* a-GaZnO (Ga:Zn = 1:5), O atom (bonded to 1 Ga and 3 Zn; 3.61 Å from the defect) at interstitial H (charge +1; as a hydroxyl; nearest metals Zn at 2.4 Å, Zn at 2.5 Å, Zn at 2.6 Å, Zn at 2.8 Å and Zn at 2.8 Å): HSE06 on r2SCAN geometries (remark: such values missed their lab check; a learned potential made the glass) C_Q(¹⁷O) -1.98 MHz
* a-GaZnO (Ga:Zn = 1:1), Ga atom (bonded to 4 O; 3.40 Å from the defect) at an O vacancy (charge 0; the missing O was bonded to 1 Ga and 2 Zn; nearest metals Ga at 1.4 Å, Zn at 1.5 Å, Zn at 1.8 Å, Ga at 3.3 Å and Ga at 3.4 Å): r²SCAN (remark: not checked against measurements; a learned potential made the glass; with the core hole its sign may differ) ΔEB(Ga 1s, initial state) with respect to the pristine-film Ga average 0.12 eV, Ga 1s BE shift (initial state only, same atom, defective minus pristine) 0.02 eV
* wurtzite AlN (space group P63mc), B on Al's site next to a vacancy of N, charge +3, Cs symmetry, local vibrational mode: the highest of 2: PBEsol at r2SCAN's lattice harmonic frequency 993 cm⁻¹
* a-GaZnO (Ga:Zn = 1:2), Zn atom (neighbours O at 1.90, 1.95 and 2.01 Å; H at 1.66 Å; nearest metal Zn at 2.81 Å; 1.66 Å from the defect) at an O vacancy holding one H (charge -1; as H on metal; the missing O was bonded to 4 Zn; nearest metals Zn at 1.7 Å, Zn at 2.0 Å, Zn at 2.3 Å, Zn at 2.7 Å and Zn at 3.3 Å): LAK ΔSCF on r2SCAN geometries (remark: not checked against measurements; a learned potential made the glass; it may ionize in a larger cell; metals trap two of the electrons, and in HSE06 such forms are almost never as stable as charge +1; includes a lasting rearrangement of the glass; without the cell's charged background, about 0.2 eV higher per unit of positive charge) zinc 2p core-level binding energy minus its mean value in the film without defects 0.24 eV
* beta-CSi, Zn_{Si}, 3C polytype, 0 charge state, S = 1, approximately C_3v symmetry: HSE N↑ − N↓ summed over all C atoms 1.77 electrons, N↑ − N↓ summed over all Si atoms 0.08 electrons, N↑ − N↓ summed over all Zn atoms 0.15 electrons
* gas-phase ligand exchange MoO2(acac)2 + BCl3 → MoO2(acac)Cl + BCl2OC(CH3)(CHC(CH3)(O)), acac: acetylacetonate: ωB97X-D3(BJ) newly formed Mo–Cl bond distance in product 1 2.30 Å, Mo–Cl Mayer bond order in the first product (new bond) 0.99, q_Mo (Hirshfeld, product 1) 0.92 e, length of the new boron–oxygen bond in the second reaction product 1.50 Å, Mayer bond order of the new B-O bond in the second product 1.82, Hirshfeld atomic charge of B in the second reaction product 0.14 e
* aqueous conversion of [In(CH2N5)2(OH)(H2O)3] (distorted octahedral, singlet, ligand bound by 2 ring N) to [In(CH2N5)(CH3N5)(OH)2(H2O)2] (octahedral, singlet, ligand bound by 2 ring N, protonated at ring N), balanced by liquid water; ligand, in any protonation state: 5-aminotetrazolate: ωB97M-V/SMD//B3LYP-D4 with no outer waters (remark: not checked against measurements) standard Gibbs free energy change at 25 °C -1.2 kJ mol⁻¹
* bond cleavage in SiBr₃CH₃* to yield SiBr₃* and CH₃* on the Si-terminated HfSi(210) slab (bulk cell with b < c < a): optB88-vdW//rev-vdW-DF2 (remark: not checked against measurements) reaction energy at infinite separation of the adsorbed species -0.81 eV
* ordered GeSe₀.₇₅S₀.₂₅ (space group P1̄), Ruᵢ, chemically ordered alloy, growth conditions giving the lowest formation energy, Δμ(Ru) = -1.02 eV with respect to elemental Ru: r2SCAN+rVV10 with HSE06 band edges (remark: a lower state may be missing; not checked against measurements) defect formation energy at mid-gap 2.15 eV
* Mo substituting for Cu at the Σ5 (310)[001] symmetric tilt grain boundary in fcc Cu, one Mo atom per 0.20 nm² of boundary, pulled along its normal at 0 K with the lateral lattice held, 40-site bicrystal 3.6 Å across at its narrowest with boundaries 12 Å apart, strain counted from the clean bicrystal's length, tension positive: GGA-PBEsol σn at ε = 0% 0.0 GPa, σn at ε = 3% 5.7 GPa, σn at ε = 6% 10.5 GPa, σn at ε = 9% 14.4 GPa, σn at ε = 12% 17.6 GPa, σn at ε = 15% 20.0 GPa
* hydroxylated rutile SnO2(110), with 4.7 terminal OH and 4.7 bridging OH per nm², reaction O-ZnMe* + H2O → O-Zn(OH)* + CH4 (co-reactant's ligand exchange; following O-H* + ZnMe2 → O-ZnMe* + CH4; the grafted Zn is bonded to one O and one OH of the surface), 1.29 nm² cell: rev-vdW-DF2//r2SCAN+rVV10 (remark: r2SCAN+rVV10 missed its lab check on barriers; sensitive to the slab's thickness) ΔE‡ (from the adsorbed state) 1.12 eV, apparent barrier referenced to separated reactants 0.41 eV
* Sc adatom on free-standing single-layer hexagonal BN with a four-atom vacancy (one N plus its three nearest neighbours) whose 6 rim atoms are singly H-terminated: r2SCAN+rVV10 (remark: this method missed its lab check; a lower state that displaces an atom of the sheet isn't counted) binding energy at the most stable site, relative to the free atom (positive = bound) 0.60 eV, adsorption energy at the most stable site relative to bulk Sc, negative if more stable than the bulk 3.59 eV, lowest-energy-site energy with respect to an adatom on the pristine monolayer 0.05 eV
* clean (111) surface of rhodium, Cl atom (bonded to W, and to 2 Rh of the surface; Cl-W 2.59 Å, Cl-surface Rh 2.49 to 2.52 Å) of intact adsorbed WOCl4, at a coverage of 1.01/nm²: r2SCAN+rVV10 (remark: partly dissociated, with a bond stretched by over 18%; at best metastable, as a reacted form is lower) vertical distance above the highest heavy atom of the adsorbate-free surface 2.1 Å
* gaseous Rh(acac)(C4H6), name: (acetylacetonato)(butadiene)rhodium: G0W0@ωB97X-D3(BJ)//ωB97X-D3(BJ) (remark: not checked against measurements) binding energy of occupied level 13 counted down from the HOMO, degenerate levels counted once 13.9 eV, binding energy of occupied level 14 counted down from the HOMO, degenerate levels counted once 14.1 eV, binding energy of occupied level 15 counted down from the HOMO, degenerate levels counted once 14.4 eV, binding energy of occupied level 16 counted down from the HOMO, degenerate levels counted once 14.9 eV, binding energy of occupied level 17 counted down from the HOMO, degenerate levels counted once 15.2 eV, binding energy of occupied level 18 counted down from the HOMO, degenerate levels counted once 15.9 eV
* 2H-MoS2 (space group P63/mmc), O on S's site next to Se on S's site, 2H polytype, at the measured lattice, charge 0, C1 symmetry, local vibrational mode: the highest of 4: GGA-PBEsol harmonic frequency 542 cm⁻¹
* unsupported 5-cation-layer (111) slab cleaved from ferroelectric o-HfO₂ (Pca21), polar along c, peroxide formed by adding 4 O to each face of the 45 Å² cell: r2SCAN on r2SCAN+rVV10 geometries (remark: not checked against measurements) bulk energy difference ΔE, parent phase minus monoclinic (P21/c) phase 61.7 meV per cation
* gas-phase silyl group transfer between Ti(CH₃)Cl₃ and SiH₂Cl₂ producing Ti(SiHCl₂)Cl₃ and CH₄: transition-state theory with Eckart tunneling on ωB97M-V//ωB97X-D3(BJ) (remark: not checked against measurements) decadic logarithm of the fraction of reactive collisions in the infinite-pressure limit at 100 °C -22.0, decadic logarithm of the fraction of reactive collisions in the infinite-pressure limit at 200 °C -18.7, decadic logarithm of the fraction of reactive collisions in the infinite-pressure limit at 300 °C -16.5, decadic logarithm of the fraction of reactive collisions in the infinite-pressure limit at 400 °C -14.9
* hydroxylated α-Al2O3(0001), with 15.3 bridging OH per nm², O atom (in a molecule with no bond to the surface; bonded to H and C; accepting an H bond from O, donating an H bond to O) of intact adsorbed 2,2,6,6-tetramethyl-3,5-heptanedione (enol), coverage 0.73 per nm²: r2SCAN ΔSCF on r2SCAN+rVV10 geometries (remark: not checked against measurements) core-level O 1s binding-energy shift (relative to O bonded to H and C in gaseous Hthd) -0.21 eV, initial-state part of the O 1s shift (relative to O bonded to H and C in gaseous Hthd) 0.58 eV, final-state (screening) part of the O 1s shift (relative to O bonded to H and C in gaseous Hthd) -0.79 eV
* amorphous multicomponent oxide with In, Ga and Zn cations in a mole ratio of 2:3:1, O atom (bonded to 1 In and 2 Ga; 3.73 Å from the defect) at an O vacancy (charge 0; the missing O was bonded to 1 In, 1 Ga and 1 Zn; nearest metals In at 1.8 Å, Ga at 2.0 Å, Zn at 2.2 Å, In at 3.3 Å and In at 3.5 Å): HSE06 on r2SCAN geometries (remark: such values missed their lab check; a learned potential made the glass; includes a lasting rearrangement of the glass) C_Q(¹⁷O) 4.75 MHz
* Co_n (n = 4) on bare rutile-phase TiO₂(110), non-reacted adsorption configuration: rev-vdW-DF2 (remark: the same calculation in r2SCAN+rVV10 missed its lab check; another search's cluster is lower in this method; depends on the slab's thickness) total energy difference, heaped or upright configuration minus flat-lying configuration -0.20 eV
* HfZrO4 (space group Pc), Au on Hf's site, net spin 1 μB at charge 0 and 0 μB at charge -1: r²SCAN (remark: from an extrapolated curve; such barriers missed their lab check, and real ones can be far lower) classical electron capture barrier at charge 0 from the configuration coordinate diagram 1.72 eV
* gas-phase formation of Ti(CH₃O)₄ and HF from Ti(CH₃O)₃F and CH₃OH by protonolysis: PBE0-D3(BJ)//ωB97X-D3(BJ) (remark: the same calculation in ωB97M-V missed its lab check on transition metals' reaction enthalpies) enthalpy of reaction at 298 K 45.8 kJ mol⁻¹
* Al(N(CH3)2)2(Me-amd) adsorbed on Al-terminated RuAl(100), Me-amd: N,N'-dimethylacetamidinate: r2SCAN+rVV10//rev-vdW-DF2 (remark: the same calculation in rev-vdW-DF2 missed its lab check on binding energies) Gibbs adsorption energy within the harmonic approximation at 400 °C and 10 Pa -0.26 eV
* N out-diffusion at the Mo(111) surface, N coverage 5.8 atoms/nm² (3 per cell), most weakly bound atom moving from its most stable subsurface site (depth ≤ 2.15 Å) to its most stable surface site, the rest staying adsorbed: BEEF-vdW + harmonic transition-state theory on rescaled rev-vdW-DF2 geometries and vibrations (remark: not checked against measurements) rate constant at 200 °C expressed as log₁₀(k/s⁻¹) -1.1, rate constant at 300 °C expressed as log₁₀(k/s⁻¹) 1.4, rate constant at 400 °C expressed as log₁₀(k/s⁻¹) 3.1